With rev-vdW-DF2, we obtain for the band of the O-H stretch of weakly hydrogen-bonded OH bonded to Mg and Si (one mode per cell) at the reacting site after the step Mg-O-H* + HfCl4 → Mg-O-HfCl3* + HCl (earlier: MgCp2 binds at O-H and loses Cp as CpH, then H2O replaces the grafted group's Cp with OH, releasing CpH) on hydroxylated α-cristobalite SiO₂(101) (single silanols, 4.9 OH/nm²) (computational cell 1.6 nm² in area) (remark: the product may have lower forms) a bond length averaged over the stretching bonds of 0.987 Å. Calculations on the band of the O-Si stretch of SiH bonded to Hf and two O (one mode per cell) at the reacting site after the step O-H* + SiH3(NSi2H6) → O-SiH3* + disilazane on (-111) facet of monoclinic HfO₂ hydroxylated to 2.3 terminal and 2.3 bridging OH sites per nm² (computational cell 1.3 nm² in area) with PBEsol (remark: the product may have lower forms) yield a bond length averaged over the stretching bonds of 1.717 Å. With r²SCAN+rVV10, we obtain for the band of the symmetric Mo-C stretch of C bonded to three Mo, O and Ru (mixed with the skeletal bend at C bonded to three Mo, O and Ru; symmetric Ru-C stretch of C bonded to three Mo, O and Ru; the higher in wavenumber of 2 such; one mode per cell) at the reacting site after the step Ru(dmbd)(CO)3 → Ru(dmbd)(CO)2* + CO* (dmbd = 2,3-dimethylbutadiene) on bare Mo(110) surface (computational cell 1.1 nm² in area) (remark: the product may have lower forms) a bond length averaged over the stretching bonds of 2.206 Å, a Cartesian harmonic force constant k coupling the two atoms along their bond of 6.2 eV/Å² and a contrib. of named motion to band of 36 %. Calculations on the band of the Mo-F stretch of F bonded to Mo and Ru (the higher in wavenumber of 2 such; one mode per cell) at the reacting site after the step MoF6 → MoF5* + F* on bare Ru(0001) surface (computational cell 1.0 nm² in area) with rev-vdW-DF2 (remark: the product may have lower forms) yield a bond length averaged over the stretching bonds of 1.993 Å. With PBEsol, we obtain for the band of the symmetric W-O stretch of O bonded to Ga and W (mixed with the Ga-O stretch of O bonded to Ga and W; one mode per cell) at the reacting site after the step O-H* + O-WF5* → (O)2WF4* + HF (earlier: WF6 binds at O-H and loses F as HF) on amorphous InGaZnO₄ surface carrying 6.9 × 10¹⁴ OH/cm² (computational cell 1.2 nm² in area) (remark: one small patch, and a learned potential made the glass; the product may have lower forms) a bond length averaged over the stretching bonds of 1.822 Å. Calculations on the band of the symmetric C-H stretch of CH2 bonded to two C (mixed with the C-H stretch of CH2 bonded to two C; one mode per cell) at the reacting site after the step Ru(chd)(CO)3 → Ru(chd)(CO)2* + CO (chd = 1,3-cyclohexadiene) on NH₂/NH-terminated β-Si₃N₄(0001) (6.0 NH₂ nm⁻², 6.0 NH nm⁻²) (computational cell 1.5 nm² in area) with rev-vdW-DF2 (remark: the product may have lower forms) yield a bond length averaged over the stretching bonds of 1.109 Å. Calculations on the band of the O-H stretch of hydrogen-bonded OH bonded to two Al (the 2nd highest in wavenumber of 4 such; one mode per cell) at the reacting site after the step O-H* + (O)2HfCl2* → (O)3HfCl* + HCl (earlier: HfCl4 binds at O-H and loses Cl as HCl, then the grafted group loses Cl as HCl to another O-H) on hydroxylated α-Al2O3(0001), with 15.3 bridging OH per nm² (1.4 nm² cell) with rev-vdW-DF2 (remark: the product may have lower forms) yield a bond length averaged over the stretching bonds of 0.974 Å.